Computed values

LAK with a full core hole on r²SCAN geometries predicts that an O atom (neighbours Ga at 1.94 Å (which has 4 O), Zn at 2.06 Å (5 O), In at 2.07 Å (6 O), In at 2.23 Å (5 O)) in amorphous In-Ga-Zn oxide (In:Ga:Zn = 2:1:1) (defect-free, quenched sample 4, 1 eV broadening, energy scale calibrated to ZnO's measured peak) (remark: not checked against measurements; a learned potential made the glass) has a peak cross-section of the O K-edge absorption (1st of 3 peaks) of 0.76 Mb, a peak cross-section of the O K-edge absorption (2nd of 3 peaks) of 0.78 Mb and a peak cross-section of the O K-edge absorption (3rd of 3 peaks) of 0.88 Mb.

LAK on r²SCAN geometries gives a Ga atom (neighbours O at 1.85, 1.88 and 1.89 Å; H at 2.06 Å; nearest metal Ga at 2.71 Å; 1.79 Å from the defect) with the most spin in its sphere at an O vacancy holding one H (charge 0; as H on metal; the missing O was bonded to 3 Ga; nearest metals Ga at 1.6 Å, Ga at 1.8 Å, Ga at 2.0 Å, Ga at 3.2 Å and Ga at 3.4 Å) in amorphous Ga2O3 (remark: a learned potential made the glass; this form is never the stable one in HSE06) a net s spin on the atom (in its PAW sphere) of 0.064 electrons, a net p spin on the atom (in its PAW sphere) of 0.062 electrons and a net d spin on the atom (in its PAW sphere) of 0.010 electrons.

a collision-limit estimate on ωB97M(2)//PBE0-D3(BJ) gives the gas-phase reaction SnH3 → SnH2 + H (remark: not checked against measurements) a log10 of an upper bound on the high-pressure rate constant in s⁻¹ (200 °C) of -6.5, a log10 of an upper bound on the high-pressure rate constant in s⁻¹ (300 °C) of -2.6 and a log10 of an upper bound on the high-pressure rate constant in s⁻¹ (400 °C) of 0.2.

GGA-PBEsol gives Ni3Sn2 (space group Pnma) (r2SCAN structure, axes b < a < c) a product ρλ of resistivity and mean free path (constant mean free path, along a) of 10.0 ×10⁻¹⁶ Ω m², a product ρλ of resistivity and mean free path (constant mean free path, along b) of 16.9 ×10⁻¹⁶ Ω m², a product ρλ of resistivity and mean free path (constant mean free path, along c) of 19.3 ×10⁻¹⁶ Ω m² and a product ρλ of resistivity and mean free path (constant mean free path, from the conductivity's mean over directions) of 14.3 ×10⁻¹⁶ Ω m².

r2SCAN meta-GGA predicts that Sn migration by the vacancy mechanism in Rh (space group Fm-3m) (path: the lowest for long-range travel, on Rh's site, paired with a vacancy of Rh) (remark: the same calculation in PBEsol missed its lab check) has a lowest principal value of the saddle's elastic dipole less the ground state's orientation average (positive if it expands the crystal) of -1.2 eV, a middle principal value of the saddle's elastic dipole less the ground state's orientation average (positive if it expands the crystal) of 3.1 eV and a highest principal value of the saddle's elastic dipole less the ground state's orientation average (positive if it expands the crystal) of 14.0 eV.

r²SCAN ΔSCF on HSE06 geometries predicts that a Si atom (bonded to 3 O at 1.54 to 1.56 Å; 2.2 Å from the defect's centre; 3.6 Å into the amorphous SiO2 from the interface) at an O vacancy (charge +2; 3.1 Å into the amorphous SiO2 from the interface) in a stack of amorphous HfO2 on amorphous SiO2 (remark: atoms' shifts narrowly missed their lab check; one small model of the interface; includes a wider rearrangement of the stack; a final state kept from drawing electrons into an empty level; the frozen core made Si's shifts 12% too large in test molecules; not converged with the cell's size) has a core-level Si 2p binding-energy shift (relative to the same atom without the defect) of 1.88 eV.

r2SCAN meta-GGA gives an O atom (bonded to 1 In, 2 Ga and 1 Zn; 3.40 Å from the defect) at interstitial H (charge +1; as a hydroxyl; nearest metals Ga at 2.4 Å, Zn at 2.5 Å, Zn at 2.6 Å, In at 2.9 Å and Zn at 2.9 Å) in amorphous phase of InGaZnO4 (270 K/ps quench) (remark: not checked against measurements; a learned potential made the glass; includes a lasting rearrangement of the glass; without the cell's charged background, about 0.2 eV higher per unit of positive charge; with the core hole its sign may differ) an initial-state O 1s binding-energy shift (relative to its element's mean in the defect-free film) of 0.13 eV and an initial-state O 1s binding-energy shift (relative to the same atom without the defect) of 0.06 eV.

transition-state theory on rev-vdW-DF2//r²SCAN+rVV10 predicts that the reaction N-H* + Zr(NMe2)4 → N-Zr(NMe2)3* + HNMe2 (Zr(NMe2)4 = tetrakis(dimethylamido)zirconium) on amorphous Si3N4, surface groups: 4.3 NH2/nm² + 4.3 NH/nm² (1.16 nm² cell, gas at 10 Pa) (remark: this method missed its lab check on sticking probabilities; crowded by its periodic images; includes a surface proton's move; its edge-sharing tetrahedra may be unusually reactive; one patch of a glass that a learned potential made; the slab has a lower form) has a log10 of the reverse rate constant in s⁻¹ (250 °C) of 12.8.

r²SCAN-D4//ωB97X-D3(BJ) predicts that the reactant complex of the gas-phase oxidative addition Ni(CO)3 + SiH2Cl2 → Ni(SiH2Cl)Cl(CO)3 (singlet) (remark: not checked against measurements) has an enthalpy at 298 K relative to the separated reactants of -39.1 kJ/mol.

CCSD(T)//ωB97X-D3(BJ) gives gaseous SiMe2(tBu) (name: (tert-butyl)dimethylsilicon) an adiabatic electron affinity of 1.05 eV.

B2GP-PLYP-D3(BJ)//ωB97X-D3(BJ) predicts that the gas-phase dissociative electron attachment e⁻ + W(NtBu)(NMe2) → W(NtBu)⁻ + NMe2 (remark: not checked against measurements; a ground state's spin is unsure) has a thermochemical threshold energy at 0 K of 3.06 eV.

HSE06//r²SCAN+rVV10 gives hydroxylated low-quartz SiO2(0001) with 9.7 × 10^14 cm⁻² geminal silanols, after adsorbing 4.2 × 10^14 cm⁻² HF (1.44 nm² cell) (remark: a rebuilt layer, which a real surface needn't reach) a highest occupied level of the slab (relative to vacuum) of -8.70 eV and a lowest unoccupied level of the slab (relative to vacuum) of -1.23 eV.

r2SCAN meta-GGA gives the 18 In atoms in amorphous multicomponent oxide with In, Ga and Zn cations in a mole ratio of 1:2:1 (defect-free, quenched sample 3) (remark: not checked against measurements; a learned potential made the glass) a mean initial-state In 1s binding-energy shift (of the 7 bonded to 5 O, relative to the mean of all) of 0.09 eV and a mean initial-state In 1s binding-energy shift (of the 11 bonded to 6 O, relative to the mean of all) of -0.06 eV.

optB88-vdW//rev-vdW-DF2 predicts that the reaction HCl* → Cl* + H* on Si-terminated C54-TiSi2(111) precovered with 10.3 Cl per nm² (1.36 nm² cell) (remark: the same calculation in rev-vdW-DF2 missed its lab check on clean surfaces' barriers; the surface itself rearranges; the layer rearranges into a lower form than its reference; an adsorbed state may be short-lived; the layer has a lower arrangement that the search missed; counts from the reactant's rearranged layer; may include a further rebuilding of the surface; the saddle is mainly another motion than the bond's breaking) has an activation barrier from the adsorbed reactant of 0.72 eV and a reverse activation barrier from the separately adsorbed products of 1.37 eV.

GGA-PBEsol predicts that orthorhombic Hf3Ni4Ge4 (space group Immm, orthorhombic) (r2SCAN structure, axes a < b < c) has a product ρλ of resistivity and mean free path (constant mean free path, along a) of 27.6 ×10⁻¹⁶ Ω m², a product ρλ of resistivity and mean free path (constant mean free path, along b) of 38.2 ×10⁻¹⁶ Ω m², a product ρλ of resistivity and mean free path (constant mean free path, along c) of 62.5 ×10⁻¹⁶ Ω m² and a product ρλ of resistivity and mean free path (constant mean free path, from the conductivity's mean over directions) of 38.3 ×10⁻¹⁶ Ω m².

r²SCAN+rVV10 gives w-Al0.67Sc0.33N:Ga with Ga at 16.7% of cation sites ((0001) film at 0% biaxial strain, one quasi-random Al24Sc16Ga8N48 cell, lowest unconstrained path found for polarization reversal in 48 formula units) (remark: not checked against measurements) a switching barrier of 72.5 meV per formula unit.

rev-vdW-DF2 predicts that one arsenic atom incorporated at the ruthenium lattice site 0.2 Å below the ruthenium/silicon-terminated (110) surface of RuSi with the CsCl-type structure (As relaxes off the site) (remark: this method missed its lab check on pure metals; metastable, as the impurity lies lower away from the site) has a substitution energy (As taken from gaseous AsH3 minus 3/2 H2, Ru returned to solid Ru) of 0.45 eV and a segregation energy (from the like site 4.2 Å deep, negative if this site is favored) of -3.00 eV.

ωB97X-D3(BJ) gives gaseous ZnMe(OMe)⁻ (doublet, anion of: methoxo(methyl)zinc) (remark: the ion is at best metastable) a Zn-C distance (center to ligand) of 2.026 Å, a Zn-O distance of 1.895 Å and a C-Zn-O angle of 124 degrees.

LAK on r²SCAN geometries gives an O atom (bonded to 1 In and 3 Zn; 2.96 Å from the defect) at an O vacancy holding two H (charge +2; as one H on metal and a hydroxyl; the missing O was bonded to 2 In and 2 Zn; nearest metals Zn at 2.0 Å, In at 2.1 Å, In at 2.6 Å, Zn at 3.0 Å and Zn at 3.0 Å) in amorphous In-Zn-O with In:Zn = 1:2 (remark: such values missed their lab check; a learned potential made the glass) a quadrupole coupling C_Q of ¹⁷O of -2.07 MHz.

PBEsol on HSE06 geometries gives an O interstitial defect neighboring C-site Cl in 4H-silicon carbide (space group P6_3mc, hexagonal) (4H polytype, charge 0, spin 1/2, on the quasi-cubic site of C, about Cs symmetry, nucleus: Si with 4 C at 1.87 to 1.90 Å and 1 Si at 2.59 Å, 2.59 Å from the atom with the most spin, mean of 2 alike) a net spin on the atom (in its Voronoi cell) of 0.052 electrons.

ωB97M-V/SMD//B3LYP-D4 predicts that the aqueous reaction NH2OH + Sn(OH)3(OSn(OH)3) → Sn(OH)3(ONH2) + Sn(OH)4 (undissociated molecules at 1 mol/L in pure water, no explicit solvent) (remark: checked against only a few measurements) has a Gibbs energy of reaction at 25 °C of 6.8 kJ/mol and an electronic energy of reaction of 24.9 kJ/mol.

r²SCAN+rVV10 gives t-phase (P42/nmc) ZrO2 with Y and Sc dopants on 3.12% and 3.12% of the cation sites and compensating vacancies on 1.56% of the O sublattice (stress-free, one quasi-random Zr30YScO63 cell) a density of 5.997 g/cm³ and an effective polar phonon frequency of 219 cm-1.

optB88-vdW//rev-vdW-DF2 gives the (210) orthorhombic hafnium monosilicide surface (space group Pnma, orthorhombic) (outer planes as cut: Hf2/Si2/Si2/Hf2 at depths of 0.0/0.2/1.9/2.0 Å, axes: 6.9 × 3.8 × 5.2 Å) (remark: not checked against measurements) a work function of 3.95 eV.

HSE06 hybrid DFT gives Cl on O's site in amorphous Ga-Zn oxide (Ga:Zn = 1:5) (at an O site originally bonded to Zn at 1.96 Å, Zn at 2.00 Å, Zn at 2.02 Å, Zn at 2.03 Å, Fermi level at the conduction band minimum, against ½Cl2 and ½O2) (remark: a learned potential made the glass; not checked against measurements; one site in one model; the ion has left its site, so it's more like an interstitial near a neutral vacancy) a formation energy (charge -1) of 3.35 eV.

transition-state theory on r²SCAN on r²SCAN+rVV10 geometries predicts that one HCl molecule in fluorinated silicate glass (SiOF) containing 7 at.% F (Si36F8O68 cell) (remark: not checked against measurements; the glass is a bond-switching model; uncertain by an order of magnitude or more; a real film may be far more permeable) has a log10 of the permeability in mol/(m s Pa) (dilute gas, 200 °C, median over 5 cells) of -25.0, a log10 of the permeability in mol/(m s Pa) (dilute gas, 400 °C, median over 5 cells) of -22.0 and a log10 of the permeability in mol/(m s Pa) (dilute gas, 900 °C, median over 5 cells) of -18.8.

r²SCAN+rVV10 gives w-AlN:(Hf,C) with Hf substituting 8.33% of cations and C substituting 8.33% of anions (stress-free, one quasi-random Al44Hf4C4N44 cell, single domain) a clamped-ion piezoelectric constant e33 of -0.38 C/m², an internal-strain part of the piezoelectric constant e33 of 2.55 C/m² and a clamped-ion elastic constant C33 of 444 GPa.

rev-vdW-DF2//r²SCAN+rVV10 predicts that the reaction F(g) → F(surface) on F-adsorbed Ir(111) (θ = 15.7 F/nm², initially adsorbate-free surface) (0.76 nm² cell) (remark: r2SCAN+rVV10 missed its lab check) has a mean reaction energy (from zero up to this coverage) of -3.58 eV.

r²SCAN (VASP) gives Y on Au's site at the intrinsic stacking fault on (111) in cubic gold (space group Fm-3m, cubic) (remark: not checked against measurements) a segregation energy (on the site nearest the fault plane, negative if bound) of -0.032 eV.

PBEsol + defect scattering theory gives a Cl interstitial defect in orthorhombic Ni5Al3 (space group Cmmm, orthorhombic) (with the a axis shorter than b) (remark: not checked against measurements; a host atom left its site as it relaxed) a residual resistivity in the dilute limit (averaged over directions) of 35.3 μΩ cm per at.%.

rev-vdW-DF2 gives Al(CH3CH(CH2)CH3)F2 adsorbed on Al/Rh-terminated RhAl(110) (remark: this method missed its lab check) an adsorption energy (negative if bound) of -2.01 eV and a formation energy (against Al(s), CH4(g), HF(g) and H2(g)) of -2.13 eV.

HISS gives a Ge•(Si₂Ge) dangling bond near the relaxed Si0.5Ge0.5(001)/SiO2 boundary (0.9 Å into the Si0.5Ge0.5 from interface 1, total charge +1, reaction: Ge-H + H on an anion → bare Ge + H2) (remark: one path at one site in one model; the reactants have a lower arrangement; the same calculation in HSE06 missed its lab check) a forward barrier of 0.79 eV and a reaction energy (final less initial state) of 0.17 eV.

LAK predicts that orthorhombic YNiGa4 (space group Cmcm, orthorhombic) (r2SCAN structure, axes a < c < b) has a ballistic conductance per area (across the (111) plane) of 0.523 ×10¹⁵ S/m².